{"formula": "La8O51Ti3W13", "sg": "P3m1, trigonal", "xc": "r2SCAN", "magnetization M [μ_B/atom]": 0.00}
{"formula": "As4Ga3Ge5KLa2O2", "sg": "P2_1/m, monoclinic", "xc": "HSE06", "magnetization M [μ_B/atom]": 0.00}